{"compound": "rupture of the Hf-O bond in Hf(OH)3-OY(OH)2(H2O), a doped or mixed HfO2 cluster model, by HF (aq)", "system": "3 further explicit waters, etchant at 1 mol/L, a path on which the metal first binds the new group", "method": "ωB97M-V/C-PCM//B3LYP-D4", "remark": "this method missed its lab check; includes the metal's uptake of water; the metal may hold too few waters; forms with a further bridge, which can be much lower, were left out", "relative Gibbs energy of TS2 (Hf-O cleavage and H transfer, 25 °C, separated reactants = 0) [kJ mol⁻¹]": -145.6}
{"compound": "rupture of the Si–N bond of Si(NHSiH3)2(NH2)-NH2 (a molecular model of silicon nitride) by the OH⁻ anion together with the N(CH3)4⁺ cation in water", "system": "3 further explicit waters, etchant at 1 mol/L, its parts already together, associative path", "method": "r2SCAN-D4/SMD//B3LYP-D4", "remark": "this method missed its lab check; in ωB97M-V/SMD it lies below a neighboring minimum, so is no barrier from that side", "ΔG of TS2 vs. separated reactants (H transfer, 25 °C) [kJ mol⁻¹]": 17.7}
{"compound": "aqueous-phase scission of the tungsten–oxygen bond in WO2(OH)-OWO2OH (a molecular model for WO3) by the F⁻ ion", "system": "3 further explicit waters, etchant at 1 mol/L, a path on which the metal first binds the new group", "method": "r2SCAN-D4/SMD//B3LYP-D4", "remark": "this method missed its lab check; no saddle was found, so a constrained structure stands in for it; includes the metal's uptake of water; the metal may hold too few waters; forms with a further bridge, which can be much lower, were left out", "ΔG‡(TS2) with respect to the separated reactants for W–O bond scission at 25 °C [kJ mol⁻¹]": -48.0}
{"compound": "cleavage of the Ge-H bond of Ge(SiH3)3-H (a cluster model of SiGe) by OH⁻ with N(CH3)4⁺ in aqueous solution", "system": "3 further explicit waters, etchant at 1 mol/L, its parts already together, direct path with no adduct", "method": "ωB97M-V/C-PCM//B3LYP-D4", "remark": "this method missed its lab check; in ωB97M-V/SMD it lies below a neighboring minimum, so is no barrier from that side", "ΔG of TS2 vs. separated reactants (H transfer, 25 °C) [kJ mol⁻¹]": 111.4}
{"compound": "acidic B–O hydrolysis by H3O⁺(aq) in borosilicate glass modeled as the B(OH)2–OSi(OH)3 cluster", "system": "2 further explicit waters, etchant at 1 mol/L, associative path", "method": "ωB97M-V/SMD//B3LYP-D4", "remark": "this method missed its lab check; in ωB97M-V/SMD it lies below a neighboring minimum, so is no barrier from that side; a structure keeps a stray imaginary mode; probably too high, as the hydronium must stay beside the bond", "ΔG of TS2 vs. separated reactants (H transfer, 25 °C) [kJ mol⁻¹]": 60.6}
{"compound": "OH⁻(aq) with N(CH3)4⁺(aq) cleaving the Si-Si bond of SiH-Si at a corner of a ten-atom silicon cluster capped with H modelling a (111) surface", "system": "3 further explicit waters, etchant at 1 mol/L, its parts already together, associative path", "method": "ωB97M-V/SMD//B3LYP-D4", "remark": "this method missed its lab check; no saddle was found, so a constrained structure stands in for it", "free energy of the second transition state (Si–Si bond breaking) with respect to the isolated reactants at 25 °C [kJ mol⁻¹]": 31.5}
{"compound": "aqueous cleavage of the Sn-O bond of Sn(OH)3-OIn(OH)2(H2O) (a cluster model of an oxide of In, Ga, Zn or Sn, such as IGZO or ITO) by HF with H3O⁺", "system": "3 further explicit waters, etchant at 1 mol/L, its parts already together, a path on which the metal first binds the new group", "method": "LC-ωPBE-D3(BJ)/SMD//B3LYP-D4", "remark": "this method missed its lab check; in ωB97M-V/SMD it lies below a neighboring minimum, so is no barrier from that side; includes the metal's uptake of water; the metal may hold too few waters; forms with a further bridge, which can be much lower, were left out", "free energy at 25 °C of the second activated complex (2 hydrogen transfers) relative to the sum of the individual reactant free energies [kJ mol⁻¹]": -129.6}
{"compound": "the aqueous cleavage of the Si-Br bond of SiH(SiH3)2-Br (a cluster model of silicon after a halogen's etch) by F⁻", "system": "3 further explicit waters, etchant at 1 mol/L, associative path", "method": "r2SCAN-D4/SMD//B3LYP-D4", "remark": "this method missed its lab check; no saddle was found, so a constrained structure stands in for it", "ΔG‡(TS2) with respect to the separated reactants for Si–Br bond scission at 25 °C [kJ mol⁻¹]": -35.8}
{"compound": "aqueous cleavage of the Si-O bond of Si(OH)2-O in the ring Si(OH)2O(Si(OH)2O) (a cluster model of strained SiO2) by HF with H3O⁺", "system": "3 further explicit waters, etchant at 1 mol/L, its parts already together, associative path", "method": "PBE0-D3(BJ)/SMD//B3LYP-D4", "remark": "this method missed its lab check; no saddle was found, so a constrained structure stands in for it; in ωB97M-V/SMD it lies below a neighboring minimum, so is no barrier from that side", "ΔG‡(TS2) with respect to the separated reactants for Si–O bond scission at 25 °C [kJ mol⁻¹]": -11.4}
{"compound": "aqueous cleavage of the Si-N bond of Si(SiH3)3-NHSiH3 (a cluster model of silicon-rich nitride) by acid hydrolysis with H3O⁺", "system": "3 further explicit waters, etchant at 1 mol/L, associative path", "method": "ωB97M-V/C-PCM//B3LYP-D4", "remark": "this method missed its lab check; in ωB97M-V/SMD it lies below a neighboring minimum, so is no barrier from that side", "relative Gibbs energy of TS2 (Si-N cleavage and H transfer, 25 °C, separated reactants = 0) [kJ mol⁻¹]": 30.8}
{"compound": "the aqueous oxidation of the Ge-Ge bond of GeH2(OH)-GeH3 (a cluster model of germanium) by peracetic acid with HF", "system": "3 further explicit waters, etchant at 1 mol/L, its parts already together, multistep oxidation", "method": "ωB97M-V/C-PCM//B3LYP-D4", "remark": "this method missed its lab check; probably too high, as this functional overestimates saddles with a long O-O bond", "Gibbs energy at 25 °C of the 2nd TS (forming bond Ge–O, breaking bonds Ge–Ge and O–O, 2 hydrogen transfers) minus that of the separated reactants [kJ mol⁻¹]": 109.6}
{"compound": "aqueous cleavage of the Si-O bond of Si(OH)3-OC(O)CH3 (a cluster model of deposited SiO2) by water", "system": "3 further explicit waters, in pure water, associative path", "method": "ωB97M-V/C-PCM//B3LYP-D4", "remark": "this method missed its lab check; no saddle was found, so a constrained structure stands in for it", "relative Gibbs energy of TS2 (Si-O cleavage and H transfer, 25 °C, separated reactants = 0) [kJ mol⁻¹]": 53.6}
{"compound": "the aqueous oxidation of the Ge-Si bond of GeH(GeH3)2-SiH3 (a cluster model of SiGe) by HO2⁻", "system": "3 further explicit waters, etchant at 1 mol/L, multistep oxidation", "method": "ωB97M-V/C-PCM//B3LYP-D4", "remark": "this method missed its lab check", "ΔG‡(TS2) with respect to the separated reactants for Ge–Si bond scission at 25 °C [kJ mol⁻¹]": 25.9}
{"compound": "OH⁻-induced Si–Si cleavage of SiH(SiH3)2-SiH3 in water (cluster model for Si)", "system": "3 further explicit waters, etchant at 1 mol/L, associative path", "method": "LC-ωPBE-D3(BJ)/SMD//B3LYP-D4", "remark": "this method missed its lab check", "free energy of the second transition state (Si–Si bond breaking) with respect to the isolated reactants at 25 °C [kJ mol⁻¹]": 75.2}
{"compound": "aqueous-phase H3PO4 attack cleaving the B–O linkage of a BF2-OSi(OH)3 cluster representing borosilicate glass", "system": "3 further explicit waters, etchant at 1 mol/L, associative path", "method": "LC-ωPBE-D3(BJ)/SMD//B3LYP-D4", "remark": "this method missed its lab check; no saddle was found, so a constrained structure stands in for it", "relative Gibbs energy of TS2 (B-O cleavage and H transfer, 25 °C, separated reactants = 0) [kJ mol⁻¹]": 45.8}
{"compound": "reaction of HF in water that breaks the Si-O bond of Si(OH)3-OSi(CH3)3 (cluster model of a silylated oxide or low-k film)", "system": "3 further explicit waters, etchant at 1 mol/L, associative path", "method": "ωB97M-V/C-PCM//B3LYP-D4", "remark": "this method missed its lab check; in ωB97M-V/SMD it lies below a neighboring minimum, so is no barrier from that side", "ΔG of TS2 vs. separated reactants (H transfer, 25 °C) [kJ mol⁻¹]": 47.0}
{"compound": "the aqueous cleavage of the Ge-H bond of GeH2(GeH3)-H (a cluster model of germanium) by OH⁻ with N(CH3)4⁺", "system": "3 further explicit waters, etchant at 1 mol/L, its parts already together, direct path with no adduct", "method": "PBE0-D3(BJ)/SMD//B3LYP-D4", "remark": "this method missed its lab check; in ωB97M-V/SMD it lies below a neighboring minimum, so is no barrier from that side", "ΔG of TS2 vs. separated reactants (H transfer, 25 °C) [kJ mol⁻¹]": 102.1}
{"compound": "the aqueous cleavage of the Ge-N bond of GeF3-NH2 (a cluster model of the oxidised surface of a nitride of Ge) by HF with H3O⁺", "system": "3 further explicit waters, etchant at 1 mol/L, its parts already together, associative path", "method": "ωB97M-V/SMD//B3LYP-D4", "remark": "this method missed its lab check; in ωB97M-V/SMD it lies below a neighboring minimum, so is no barrier from that side", "ΔG of TS2 vs. separated reactants (H transfer, 25 °C) [kJ mol⁻¹]": -11.8}
{"compound": "aqueous-phase scission of the aluminum–oxygen bond in Al(OH)2(H2O)-OAl(OH)2(H2O) (a molecular model for Al2O3) by HCl", "system": "3 further explicit waters, etchant at 1 mol/L, its parts already together, a path on which the metal first binds the new group", "method": "PBE0-D3(BJ)/SMD//B3LYP-D4", "remark": "this method missed its lab check; the vibrations don't confirm a saddle; includes the metal's uptake of water; the metal may hold too few waters; forms with a further bridge, which can be much lower, were left out", "ΔG‡(TS2) with respect to the separated reactants for Al–O bond scission at 25 °C [kJ mol⁻¹]": 10.5}
{"compound": "splitting of the Si–Si bond of the SiGe model cluster Si(OH)3-Si(GeH3)3 in water with HF2⁻ as the etching species", "system": "3 further explicit waters, etchant at 1 mol/L, associative path", "method": "r2SCAN-D4/SMD//B3LYP-D4", "remark": "this method missed its lab check; the vibrations don't confirm a saddle", "free energy of the second transition state (Si–Si bond breaking) with respect to the isolated reactants at 25 °C [kJ mol⁻¹]": 29.8}
{"compound": "reaction of the SiGe model cluster SiH3-GeH3 with HF2⁻ and NH4⁺ in water that breaks the Si–Ge bond", "system": "3 further explicit waters, etchant at 1 mol/L, its parts already together, associative path", "method": "PBE0-D3(BJ)/SMD//B3LYP-D4", "remark": "this method missed its lab check; no saddle was found, so a constrained structure stands in for it", "ΔG‡(TS2) with respect to the separated reactants for Si–Ge bond scission at 25 °C [kJ mol⁻¹]": 88.6}
{"compound": "aqueous-phase scission of the tin–oxygen bond in Sn(OH)3-OSn(OH)3 (a molecular model for SnO2) by H3PO4", "system": "2 further explicit waters, etchant at 1 mol/L, a path on which the metal first binds the new group", "method": "LC-ωPBE-D3(BJ)/SMD//B3LYP-D4", "remark": "this method missed its lab check; no saddle was found, so a constrained structure stands in for it; includes the metal's uptake of water; the metal may hold too few waters; forms with a further bridge, which can be much lower, were left out", "Gibbs energy at 25 °C of the second transition state, where the tin–oxygen bond forms, referenced to infinitely separated reactants [kJ mol⁻¹]": -100.1, "free energy of the third transition state (Sn-O bond breaking) with respect to the isolated reactants at 25 °C [kJ mol⁻¹]": -66.7}
{"compound": "aqueous cleavage of the Zn-O bond of Zn(OH)(H2O)2-OSn(OH)3 (a cluster model of an oxide of In, Ga, Zn or Sn, such as IGZO or ITO) by H2O2 (keeping its O-O bond)", "system": "3 further explicit waters, etchant at 1 mol/L, a path on which the metal first binds the new group", "method": "ωB97M-V/SMD//B3LYP-D4", "remark": "this method missed its lab check; in ωB97M-V/SMD it lies below a neighboring minimum, so is no barrier from that side; includes the metal's uptake of water; the metal may hold too few waters; forms with a further bridge, which can be much lower, were left out", "ΔG of TS2 vs. separated reactants (H transfer, 25 °C) [kJ mol⁻¹]": -96.9}
{"compound": "aqueous scission of the Si-Si bond in SiH2-Si by HF2⁻ together with NH4⁺ on the edge of a 10-atom silicon cage terminated with H, a cluster model of Si (100)", "system": "3 further explicit waters, etchant at 1 mol/L, its parts already together, associative path", "method": "PBE0-D3(BJ)/SMD//B3LYP-D4", "remark": "this method missed its lab check; no saddle was found, so a constrained structure stands in for it", "free energy of the second transition state (Si–Si bond breaking) with respect to the isolated reactants at 25 °C [kJ mol⁻¹]": 113.4}
{"compound": "Si(OH)2F-CH2SiH3 Si-C bond oxidation by peracetic acid (PAA) in water, cluster model of SiC or SiCO", "system": "3 further explicit waters, etchant at 1 mol/L, multistep oxidation", "method": "ωB97M-V/SMD//B3LYP-D4", "remark": "this method missed its lab check; probably too high, as this functional overestimates saddles with a long O-O bond", "Gibbs energy of the second transition state relative to the separated reactants, C–O forms, Si–C breaks, O–O breaks and H transfer, 25 °C [kJ mol⁻¹]": 151.2}
{"compound": "cleavage of the Si-N bond in Si(OH)F2-NHSiH3 (Si3N4 cluster model) by aqueous HF in the presence of HCl", "system": "3 further explicit waters, etchant at 1 mol/L, its parts already together, associative path", "method": "LC-ωPBE-D3(BJ)/SMD//B3LYP-D4", "remark": "this method missed its lab check; no saddle was found, so a constrained structure stands in for it", "ΔG‡(TS2) with respect to the separated reactants for Si–N bond scission at 25 °C [kJ mol⁻¹]": 0.1}
{"compound": "reaction in which water breaks the Si-F bond of aqueous Si(OH)3-F", "system": "6 further explicit waters, in pure water, associative path", "method": "LC-ωPBE-D3(BJ)/SMD//B3LYP-D4", "remark": "this method missed its lab check; in ωB97M-V/SMD it lies below a neighboring minimum, so is no barrier from that side", "ΔG of TS2 vs. separated reactants (H transfer, 25 °C) [kJ mol⁻¹]": 35.6}
{"compound": "aqueous-phase scission of the aluminum–phosphorus bond in AlCl2(H2O)-PH2 (a molecular model for AlP) by H3PO4", "system": "3 further explicit waters, etchant at 1 mol/L, a path on which the metal first binds the new group", "method": "r2SCAN-D4/SMD//B3LYP-D4", "remark": "this method missed its lab check; the vibrations don't confirm a saddle; includes the metal's uptake of water; the metal may hold too few waters", "Gibbs energy at 25 °C of the second transition state, where the aluminum–oxygen bond forms, referenced to infinitely separated reactants [kJ mol⁻¹]": -42.7}
{"compound": "the aqueous cleavage of the Ge-H bond of GeH2(SiH3)-H (a cluster model of SiGe) by OH⁻ with N(CH3)4⁺", "system": "3 further explicit waters, etchant at 1 mol/L, its parts already together, direct path with no adduct", "method": "ωB97M-V/SMD//B3LYP-D4", "remark": "this method missed its lab check; in ωB97M-V/SMD it lies below a neighboring minimum, so is no barrier from that side", "ΔG of TS2 vs. separated reactants (H transfer, 25 °C) [kJ mol⁻¹]": 102.4}
{"compound": "oxidation of the Si-Si bond of Si(OH)2-Si by H2O2 with HCl in water, on an edge of a ten-atom silicon cage capped with H as on a (100) face (cluster model)", "system": "3 further explicit waters, etchant at 1 mol/L, its parts already together, multistep oxidation", "method": "ωB97M-V/C-PCM//B3LYP-D4", "remark": "this method missed its lab check; in ωB97M-V/SMD it lies below a neighboring minimum, so is no barrier from that side", "ΔG of TS2 vs. separated reactants (H transfer, 25 °C) [kJ mol⁻¹]": 53.0}
{"compound": "the aqueous cleavage of the Zr-O bond of Zr(OH)F2-OZr(OH)3 (a cluster model of ZrO2) by H2O2 (keeping its O-O bond)", "system": "3 further explicit waters, etchant at 1 mol/L, a path on which the metal first binds the new group", "method": "r2SCAN-D4/SMD//B3LYP-D4", "remark": "this method missed its lab check; in ωB97M-V/SMD it lies below a neighboring minimum, so is no barrier from that side; includes the metal's uptake of water; the metal may hold too few waters; forms with a further bridge, which can be much lower, were left out", "ΔG of TS2 vs. separated reactants (H transfer, 25 °C) [kJ mol⁻¹]": -97.9}
{"compound": "OH⁻-induced Si–Si cleavage of SiF3-SiH2SiH3 in water (cluster model for Si)", "system": "3 further explicit waters, etchant at 1 mol/L, associative path", "method": "ωB97M-V/C-PCM//B3LYP-D4", "remark": "this method missed its lab check; in ωB97M-V/SMD it lies below a neighboring minimum, so is no barrier from that side", "free energy at 25 °C of the second activated complex (2 hydrogen transfers) relative to the sum of the individual reactant free energies [kJ mol⁻¹]": 9.8}